compound; space group; case; method; N–N bond length at the defect [Å]
wurtzite AlN; P63mc; Y on Al's site next to interstitial N, charge +2, C1 symmetry; HSE06 at r2SCAN's lattice; 1.184